crystal & space group & functional & result \\
\hline
Sc3Au2Zn & P-3m1 & r²SCAN & nearest neighbours (Sc–Au) 2.77 Å; nearest neighbours (Sc–Zn) 2.89 Å \\
CaBaTe₂ & R3m & r2SCAN+rVV10 & nearest neighbours (Ca–Te) 3.20 Å; nearest neighbours (Ba–Te) 3.46 Å \\
Ag₃Pd₄ & I4/mmm & r²SCAN & nearest neighbours (Pd–Pd) 2.78 Å; nearest neighbours (Ag–Ag) 2.80 Å \\
Ca5Ir19Si12 & P-62m & r²SCAN & nearest neighbours (Ir–Si) 2.33 Å; nearest neighbours (Ca–Si) 3.02 Å; nearest neighbours (Ca–Ir) 3.06 Å \\